First-principles data

compound, symmetry, system, theory, remark, result
F-loss channel forming OsOF2⁻ in DEA to gaseous OsOF3, -, -, ωB97M-V//ωB97X-D3(BJ), not checked against measurements, thermochemical threshold at 0 K 1.16 eV
bulk SiGe (F-43m) in which 3.12% of the germanium sites are occupied by boron (impurity density 7.3×10²⁰ cm⁻³), -, "ordered alloy, periodically repeated neutral dopants, lattice constants fixed at the undoped r2SCAN values, no SOC", r2SCAN meta-GGA, not checked against measurements, hole–dopant scattering potential (rms matrix element × cell volume) for states 0.57 Å⁻¹ apart and 0.34 eV from the band edge 42 eV Å³
the reaction Ru(EtCp)(dmpd)(g) + 14 HCOOH(g) → Ru(s) + 28 CO(g) + 24 H2(g), -, "dmpd: 2,4-dimethylpentadienyl", optB88-vdW//rev-vdW-DF2, "this method missed its lab check, putting depositions too far uphill", "ΔE_elec of reaction 32.92 eV; thermodynamic driving force as ΔG of reaction at 200 °C, each gas at 1 bar 2.22 eV; thermodynamic driving force as ΔG of reaction at 300 °C, each gas at 1 bar -2.89 eV; thermodynamic driving force as ΔG of reaction at 400 °C, each gas at 1 bar -8.03 eV"
amorphous InGaZnO4 (cooled at 270 K/ps), -, "In atom (bonded to 6 O; 2.87 Å from the defect) at an O vacancy holding two H (charge +2; as one H on metal and a hydroxyl; the missing O was bonded to 2 In and 2 Zn; nearest metals Zn at 1.7 Å, Zn at 1.9 Å, In at 2.9 Å, In at 3.4 Å and Ga at 3.5 Å)", r2SCAN meta-GGA, "not checked against measurements; a learned potential made the glass; includes a lasting rearrangement of the glass; without the cell's charged background, about 0.2 eV higher per unit of positive charge; with the core hole its sign may differ", "ΔEB(In 1s, initial state) with respect to the pristine-film In average 0.12 eV; defect-induced initial-state shift in the In 1s binding energy of the same atom 0.37 eV"
monoclinic HfO2, No. 14, "(Cu_i + Mg_Hf) complex, ground-state structure at each charge state q", HSE06 hybrid DFT, not checked against measurements, "shift of the defect formation energy on -1.5% hydrostatic volume change, q = +1, Fermi level pinned at the valence band maximum 77 meV; shift of the defect formation energy on +1.5% hydrostatic volume change, q = +1, Fermi level pinned at the valence band maximum -88 meV; E_form(ε_biax = -2%) − E_form(ε_biax = 0), (001) plane, q = +1, EF = EV 104 meV; E_form(ε_biax = +2%) − E_form(ε_biax = 0), (001) plane, q = +1, EF = EV -174 meV; strain-induced shift in formation energy for charge state q = +1 with EF at the valence band maximum, uniaxial stress along [100], ε = -1% 54 meV; strain-induced shift in formation energy for charge state q = +1 with EF at the valence band maximum, uniaxial stress along [100], ε = +1% -57 meV"
reaction Mo(CH2CHCH2)Cp(CO)2* + O* → Mo(CH2CHCH2)Cp(CO)* + CO2* on Mo(110), -, -, RPBE//rev-vdW-DF2, -, ΔE‡ from the separately adsorbed reactants 1.85 eV
isolated neutral Sb–Xe atom pair, -, "energies in the center-of-mass system, collision at zero impact parameter, lowest state found", scalar-relativistic ωB97M-V, not checked against measurements, distance of closest approach r0 at E = 1000 eV 0.747 Å; distance of closest approach r0 at E = 3000 eV 0.535 Å
isolated neutral Nb–Os atom pair, -, "projectile: Os, target: Nb at rest, energy: lab frame, scattering: classical, potential: repulsive part, state: lowest found", scalar-relativistic r2SCAN, not checked against measurements, nuclear stopping cross section at 305 eV 630 eV Å²; nuclear stopping cross section at 914 eV 1300 eV Å²; nuclear stopping cross section at 3048 eV 2600 eV Å²; nuclear stopping cross section at 9143 eV 4360 eV Å²